| formula | case | theory | remark | infrared intensity (per cell, summed over both in-plane directions) [km/mol] |
|---|---|---|---|---|
| alpha-cristobalite SiO2 (101) surface carrying 4.9 × 10¹⁴ single silanols/cm² | band of the Al-O stretch of O bonded to Al and Hf (mixed with the Hf-O stretch of OH bonded to Hf; one mode per cell) at the reacting site after the step Hf-O-H* + AlMe3 → Hf-O-AlMe2* + CH4 (earlier: HfCl4 binds at O-H and loses Cl as HCl, then H2O replaces the grafted group's Cl with OH, releasing HCl (three times)), 1.6 nm² cell | DFT (PBEsol) | not checked against measurements; the product may have lower forms; less sure, as it couples to atoms that were held; rough, from few k-points | 220 |